First-principles data

With r2SCAN, we obtain for MoRu [Pmma] a volume of 15 Å³/atom.
With r2SCAN, we obtain for Sr2NbN3 [Cmc21] a volume of 19 Å³/atom.
With a calculation of effective masses (r2SCAN on HSE06's structure, without spin-orbit coupling), we obtain for Pb2ThO4 [P-3m1] a mean hole mass in r2SCAN of 2.43 mₑ, a density-of-states mass of the electrons of 0.59 mₑ, an electron mass in the lightest direction of 0.42 mₑ, an electron mass in the heaviest direction of 0.60 mₑ, an electrons' distance to the next band at their edge of 2.75 eV and a density-of-states mass of the holes of 9.50 mₑ.
With strained cells' levels (r2SCAN, without spin-orbit coupling), we obtain for ZnICl [P42/nmc] (temperature: 300, bands: hse06, carriers: holes, doping: 19) a holes' deformation potential of 1.9 eV.
With r2SCAN, we obtain for ThVB4 [Cmmm] a volume of 11 Å³/atom.
With r2SCAN+rVV10, we obtain for ordered Rb0.5Li0.5CuI2 [I222] a volume of 35 Å³/atom.
Calculations on NaTaS2 [P-6m2] (temperature: 300) with Boltzmann equation in PET-MAD, on a structure that the potential relaxed and DFT didn't yield a mean lattice thermal conductivity at 300 K by the Boltzmann equation in a learned potential of 13.70 W/(m K), a lattice thermal conductivity in its best direction at 300 K by the Boltzmann equation in a learned potential of 17.53 W/(m K), a lattice thermal conductivity in its worst direction at 300 K by the Boltzmann equation in a learned potential of 6.04 W/(m K), a ratio of the best direction's lattice thermal conductivity to the worst's at 300 K by the Boltzmann equation in a learned potential of 2.90, a mean lattice thermal conductivity with one isotope of each element at 300 K by the Boltzmann equation in a learned potential of 13.76 W/(m K) and a mean width of the phonons, as a share of their frequency, at 300 K by the Boltzmann equation in a learned potential of 1.1 %.
With r2SCAN+rVV10, we obtain for Cs2SrCdBr6 [P-3m1] an energy above competing phases of 34 meV/atom.
With PBEsol, we obtain for RbReO3 [Pm-3m] a net moment of 0.0 μB/atom.
With r2SCAN, we obtain for disodium oxide [P63mc] an energy of formation of -1.3 eV/atom. As measured, Na2O (Fm-3m) has a formation enthalpy of -99 kcal/mol (298 K).
Calculations on Pd3Ag5Cd8 [Pm-3m] with r2SCAN, from the optical spectrum yield a plasma energy of the free electrons of 8.17 eV.
With r2SCAN, we obtain for titanium tin carbide MAX phase a width of the hyperbolic range of photon energy of 0.00 eV, a chroma C* of 2, a lightness L* of 75, a redness a* of -2, a yellowness b* of 0.00 and a least plasma energy over polarisations of 3.27 eV.